First-principles data

SrGeNb2O8 (C2/m) by r²SCAN => lowest optical phonon at the zone centre (negative if imaginary) 61.18 cm⁻¹
orthorhombic Mg2GaPN4 (Pmn21, #31) by PET-OMat-S (machine-learned potential) => lowest optical phonon at the zone centre (negative if imaginary) 149.0 cm⁻¹
trigonal Zr2Cu4ZnAl (P-3m1, #164) by PET-OMat-S (machine-learned potential) => lowest optical phonon at the zone centre (negative if imaginary) 94.17 cm⁻¹
monoclinic InGa3P4 (Pm, #6), at 1.5 GPa by GFN1-xTB (tight binding) => lowest optical phonon at the zone centre (negative if imaginary) 49.99 cm⁻¹
MoPt2-type VPt2 (Immm, #71), -0.75% biaxial strain in the (010) plane by r²SCAN => lowest optical phonon at the zone centre (negative if imaginary) 108.4 cm⁻¹
tetragonal ZrCl4 (I-42m, #121) by r2SCAN+D3(BJ) => lowest optical phonon at the zone centre (negative if imaginary) 64.73 cm⁻¹
rocksalt SnTe, +2% uniaxial strain along [110] by PET-MAD-S 1.6 (machine-learned potential) => lowest optical phonon at the zone centre (negative if imaginary) -34.05 cm⁻¹
monoclinic InGaSe2Te (Cm, #8), -1.5% biaxial strain in the (001) plane by optPBE-vdW => lowest optical phonon at the zone centre (negative if imaginary) 10.09 cm⁻¹
rhombohedral NiSnO3 (R3c, #161) by rigid-ion Morse (force field) (remark: not the ground state) => lowest optical phonon at the zone centre (negative if imaginary) 144.4 cm⁻¹
cubic HfWIn4 (F-43m, #216) by GGA-PBEsol => lowest optical phonon at the zone centre (negative if imaginary) -76.43 cm⁻¹
rhombohedral ScBiS3 (R3c, #161), +0.8% uniaxial strain along [1-100] by GGA-PBEsol => lowest optical phonon at the zone centre (negative if imaginary) 55.74 cm⁻¹
Zn3S2Se (Cmc21) by r²SCAN => lowest optical phonon at the zone centre (negative if imaginary) 64.76 cm⁻¹, mean lattice thermal conductivity at 300 K 19.24 W/(m K), mean lattice thermal conductivity at 300 K with a single isotope of each element 20.45 W/(m K)
tetragonal Zr2AuZn (I4/mmm, #139) by PET-OMat-S (machine-learned potential) => lowest optical phonon at the zone centre (negative if imaginary) 87.98 cm⁻¹
tetragonal SrCu2SiS4 (I-42m, #121), +3.6% biaxial strain in the (001) plane by SevenNet-0 (machine-learned potential) => lowest optical phonon at the zone centre (negative if imaginary) -39.00 cm⁻¹
cubic Ba2IrZnO6 (Fm-3m, #225), -1% biaxial strain in the (001) plane by PET-OMat-S (machine-learned potential) (remark: not the ground state) => lowest optical phonon at the zone centre (negative if imaginary) 91.56 cm⁻¹
MgAs2O6 (C2/m) by HSE => lowest optical phonon at the zone centre (negative if imaginary) 41.71 cm⁻¹
monoclinic Ga2Se2S (Cm, #8), -4.5% biaxial strain in the (100) plane, other dimensions held by PET-OMAD-S+D3(BJ) (machine-learned potential) => lowest optical phonon at the zone centre (negative if imaginary) 48.38 cm⁻¹
rhombohedral MgHg3S2Se2 (R3m, #160) by MACE-MPA-0 (machine-learned potential) => lowest optical phonon at the zone centre (negative if imaginary) -96.01 cm⁻¹
cubic GdPd2In (Fm-3m, #225) by HSE => lowest optical phonon at the zone centre (negative if imaginary) 62.38 cm⁻¹
rhombohedral As, -3% uniaxial strain along [11-20] by r2SCAN+D3(BJ) => lowest optical phonon at the zone centre (negative if imaginary) 187.7 cm⁻¹
rhombohedral Sn2SeS3 (R-3m, #166), +2.4% biaxial strain in the (0001) plane, other dimensions held by GGA-PBEsol => lowest optical phonon at the zone centre (negative if imaginary) 53.87 cm⁻¹
tetragonal MgY2SiO6 (I4/m, #87), on the lattice of MgLa2SiO6 by r²SCAN => lowest optical phonon at the zone centre (negative if imaginary) -181.7 cm⁻¹, mean electronic relative permittivity 4.019, long-wavelength refractive index (mean over directions) 2.005, birefringence (extraordinary less ordinary index) 0.100
tetragonal AgGa2BiSe2 (I-4m2, #119) by PET-MAD-S 1.6 (machine-learned potential) (remark: metallic, and in good metals electrons carry most of the heat; the lattice part leaves out scattering by electrons, so may be too high) => lowest optical phonon at the zone centre (negative if imaginary) 35.37 cm⁻¹, mean lattice thermal conductivity at 300 K 2.013 W/(m K), lattice thermal conductivity across the c axis at 300 K 2.413 W/(m K), mean lattice thermal conductivity at 300 K with a single isotope of each element 2.023 W/(m K)
VSi (Pnma), on the lattice of TiSi by GGA-PBEsol => lowest optical phonon at the zone centre (negative if imaginary) 129.6 cm⁻¹